Simulation summary

Crystal  Symmetry  Case  Theory  Remark  Result
Nb (niobium)  Im-3m  vacancy-mediated osmium diffusion, substitutional on the Nb site, paired with V_Nb  RPBE on r2SCAN geometries  not checked against measurements  migration barrier in all three dimensions 1.92 eV; peak energy of the highest impurity–vacancy exchange step, measured from the most strongly bound impurity–vacancy pair 1.92 eV; E_b(solute–vacancy), with E_b > 0 for attraction 0.22 eV
ferroelectric orthorhombic hafnium oxide  -  titanium incorporated on the hafnium sublattice adjacent to scandium incorporated on the hafnium sublattice, charge 0, spin 1/2, about C1 symmetry, nucleus: O with 1 Ti at 2.03 Å and 2 Hf at 2.08 to 2.16 Å, 2.56 Å from the atom with the most spin  r2SCAN on HSE06 geometries  a lower, rearranged state exists; the electron may be partly the host's own; in a test radical the isotropic part was over 25% off the all-electron value  isotropic ¹⁷O HFCC -14.6 MHz; anisotropic ¹⁷O hyperfine coupling constant b (A∥ = a + 2b) -15.0 MHz
Ge (germanium)  -  nitrogen substitutional adjacent to a carbon substitutional, at the measured lattice, charge 0, C3v symmetry, local vibrational mode: the 2nd highest of 3, 2-fold degenerate  r2SCAN  the cell may be too small  ν_harm(¹⁵N) − ν_harm(¹⁴N) for isotopic substitution of the defect N -17.4 cm^-1
SiCl4 adsorbed on Si-terminated NiSi2(111) precovered with 7.8 CO per nm²  -  1.15 nm² cell  rev-vdW-DF2  an adsorbed state may be short-lived; the layer has a lower arrangement that the search missed; the layer is metastable  d_max(Cl-Si) within the adsorbate 2.04 Å
subsurface interstitial B under the Si-terminated tetragonal WSi2(112) surface  -  1.2 B atoms/nm², most stable site up to 2.15 Å deep  rev-vdW-DF2  -  largest shift in a host atom's position 0.84 Å; host-lattice strain energy 1.40 eV
one Y atom on free-standing monolayer h-BN with a 21.8° tilt boundary of pentagons and heptagons, with N-N bonds  -  at the transition state for passing through  r2SCAN+rVV10  the highest hop lies on one face, not in the crossing  h above the central plane of the sheet 2.17 Å; q_Bader(Y) 0.72 e; local magnetic moment on the Y atom from Hirshfeld partitioning 0.83 Bohr magnetons; total magnetic moment 1 Bohr magnetons; minimum Y–N distance 2.47 Å; minimum Y–B distance 2.51 Å
hydroxylated m-ZrO2(-111) termination (per nm²: 2.3 terminal OH, 2.3 μ-OH, 2.3 H2O)  -  surface Zr atom (bonded to 6 O, and to N of the adsorbate; 1.9 Å below the adsorbate-free surface's top heavy atom) beside the adsorbed product of the step O-H* + Hf(NEtMe)4 → O-Hf(NEtMe)3* + HNEtMe, adsorption density 0.75 nm⁻²  HSE06 ΔSCF on r2SCAN+rVV10 geometries  its lab check passed, but had no case like this; the product may have lower forms; less sure for a transition metal in a compound  Zr 3d5/2 core-level shift with respect to the substrate line 0.03 eV
normal Si–Si bond plus one extra H atom near the interface of SiO2 with strain-relaxed Si0.5Ge0.5(001)  -  z = 0.7 Å into Si0.5Ge0.5, with z = 0 at interface 2  HSE06  one site in one model  net spin magnetic moment in charge state 0 1 Bohr magnetons; shortest bond length of the H atom, to Si, charge state 0 1.498 Å; IAO atomic charge of H for the defect in charge state 0 -0.15 e; Hirshfeld spin on the main spin-bearing atom, Si, q = 0 0.50 Bohr magnetons
rutile tin dioxide  P42/mnm  tantalum incorporated on the tin sublattice adjacent to gallium incorporated on the tin sublattice, global-minimum configuration found for each charge state  HSE06  not checked against measurements  defect relaxation volume for q = 0 -6.5 Å³; slope of the defect formation energy versus biaxial strain in the (001) plane (tensile positive) for charge state 0 72 meV/%; ∂E_form/∂ε for [100] uniaxial loading with free lateral relaxation, tensile strain positive, charge 0 15 meV/%
V2N (divanadium nitride)  P-31m  vacancy-mediated silver diffusion, substitutional on the V site, paired with a V vacancy, chemical potentials limited by the elemental phases or spontaneous vacancy formation, competing compounds neglected  RPBE on r2SCAN geometries  the same calculation in r2SCAN missed its lab check; diffusion in real samples may be far faster  activation energy of diffusion with equilibrium vacancies, V-rich 4.73 eV; activation energy of diffusion with equilibrium vacancies, N-rich 3.46 eV
GeSe with an amorphous structure  -  reaction Ge-Ge + HF → Ge-F + H-Ge of one molecule with one Ge-Ge bond, attack on Ge bonded to 2 Se and 2 Ge at one representative 2.55 Å bond, displacing Ge bonded to 3 Se and 1 Ge at 105°, 115° and 132° to the breaking bond  PBE0-D3(BJ) on r2SCAN+rVV10 geometries  barely checked against measurements; a learned potential made the glass; probably about 0.2 eV too low, to judge by coupled cluster on molecules  energy of the activated complex relative to the free gas and the bare glass 1.49 eV; barrier height from the molecule's lowest-energy configuration adjacent to the bond 1.12 eV
additional H atom in a-Ta50Si20N30  -  in one cell, at the highest saddle of the easiest endless path, with nearby atoms Si 1.74, Ta 1.89, Si 2.03 Å away  r2SCAN  a learned potential made the glass  ω_im of H in the fixed host, lowest of three modes 722 cm^-1; middle of the three H normal-mode frequencies in a rigid host 803 cm^-1; vibrational frequency ν_max of H (highest of 3 modes, fixed host) 1458 cm^-1
the transition state of the gas-phase protolysis Ti(CH3)Cl3 + CH3CH(CH3)OH → Ti(CH3CH(CH3)O)Cl3 + CH4  -  singlet path  ωB97X-D3(BJ)  -  Ti···C separation in the bond undergoing cleavage 2.29 Å; MBO(Ti–C) for the breaking bond 0.75; H···O separation in the bond undergoing cleavage 1.19 Å; MBO(H–O) for the breaking bond 0.43; incipient Ti–O bond distance 1.96 Å; Mayer's bond order for the nascent titanium-oxygen bond 0.61
pristine α-Fe2O3(01-12)  -  reaction Fe(HCOO)* + HCOOH(g) → Fe(HCOO)2* + H* (on O) at a top Fe atom (originally bonded to 5 O), lateral cell area of 1.35 nm²  rev-vdW-DF2//r2SCAN+rVV10  not checked against measurements; a state may be metastable  ligand uptake energy (negative = exothermic) -1.11 eV
the reaction Ru(EtCp)2* → Ru(cyclo[C(CHCH3)CHCHCHCH])(EtCp)* + H* on Ru(0001) precovered with 7.5 CO per nm²  -  1.59 nm² cell  harmonic transition-state theory on r2SCAN+rVV10//rev-vdW-DF2  the same calculation in rev-vdW-DF2 missed its lab check on clean surfaces' barriers; any barrier to entering the layer is left out; may be too fast, as any rise to the separated fragments isn't counted  common logarithm of the reaction probability per surface collision from the gas phase at 300 °C, layer blocking not included 0.0
bcc Mo Σ13 (510)[001] symmetric tilt grain boundary containing In  -  area per solute atom of 0.76 nm²  PBEsol  only its sign in r2SCAN was checked against measurements  free-surface minus interface segregation energy per solute atom (Rice-Wang, negative = embrittling), with the most stable site on either fracture surface -1.52 eV
polar o-phase of Hf0.5Zr0.5O2 (Pca2₁)  -  +2% biaxially strained (101) film, disorder represented by a single Hf16Zr16O64 SQS, concerted polarization flip, polar and spacer layers exchanging roles  r2SCAN+rVV10  -  mean anion shift relative to the cation sublattice 0.532 Å; effective charge of an anion over its travel -1.93 e
Zn diffusion along the coincidence interface of Ru(0001) with Si-terminated 3C-SiC(111)  -  matched at 4:3 surface cells, rotated by 30°, SiC strained by 1.4% and 1.4%  RPBE  the same calculation in r2SCAN missed its lab check; an idealized interface  migration barrier of the Zn_Ru–V_Ru complex in the [2-1-10] direction 1.69 eV; migration barrier of the Zn_Ru–V_Ru complex in the [01-10] direction 1.69 eV; migration energy of the Zn interstitial or interstitialcy along [2-1-10] 1.19 eV; migration energy of the Zn interstitial or interstitialcy along [01-10] 1.19 eV
HfZrO4 (HZO)  Pc  lanthanum incorporated on the zirconium sublattice, μ_tot(q = +1) = 2 μB, μ_tot(q = 0) = 1 μB  r2SCAN  the same atoms are lower as another defect; one charge would lose its carrier to a band; from an extrapolated curve; such values missed their lab check  ΔE_rel at q = +1, initial geometry q = 0 0.69 eV; Huang–Rhys S of the final charge state +1 after a vertical transition at the geometry of charge state 0 21
dimerized Si(100) (2×1) with a single Br chemisorbed on every dimer atom  -  one impact of a neutral 25 eV Ar atom, incident along the surface normal, impact point 0.1 Å from the centre of the widest gap among the topmost atoms, path 1.90 Å from Si at 1.2 Å below the top and 0.15 Å from Si at 2.5 Å below the top, substrate at 0 K, snapshot at maximum force on the projectile  PBEsol on r2SCAN geometries  not checked against measurements; one trajectory, not a mean  P.E. w.r.t. the resting slab and a non-interacting projectile 12.86 eV
cubic yttrium oxide  Ia-3  silicon incorporated on the yttrium sublattice adjacent to germanium incorporated on the yttrium sublattice, charge -2, C1 symmetry, local vibrational mode: the highest of 3, mainly a stretch of O-Si  RPBE at r2SCAN's lattice  its lab check passed, but had no case like this  harmonic frequency ω 826 cm^-1
C54 TiSi2 with Mn substituted on Ti sites at the (101) twin boundary  -  most stable site, solute coverage 1 atom/0.80 nm², axes ordered a < b < c  r2SCAN  -  shortest Mn-Si distance from the solute 2.46 Å; shortest Mn-Ti distance from the solute 3.15 Å; Mn solute charge from Bader analysis 0.28 e; Hirshfeld-projected local moment on the Mn impurity atom 2.06 Bohr magnetons; Voronoi volume of the Mn solute 13.1 Å³
3R-molybdenum disulfide  R3m  carbon at an interstitial site  r2SCAN+rVV10 with HSE06 band edges  a lower state may be missing  q_max (stable charge states) 0.00 e; q_min (lowest stable charge state) -2 e
rutile germanium dioxide  -  diffusion of interstitial chromium, path: the lowest for long-range travel along one line, charge +3  PBEsol  a rival form or path lies close; the supercell may bias an open shell's anisotropy; not checked against measurements  lowest principal value of the elastic dipole difference, saddle point minus orientation-averaged ground state (positive = expansive) -8.8 eV; intermediate principal value of the saddle-point elastic dipole tensor relative to the orientation-averaged ground state (positive = expansive) 6.0 eV; largest eigenvalue of ΔP_ij = P_ij(saddle) − ⟨P_ij(ground state)⟩ averaged over orientations (positive for lattice expansion) 14.3 eV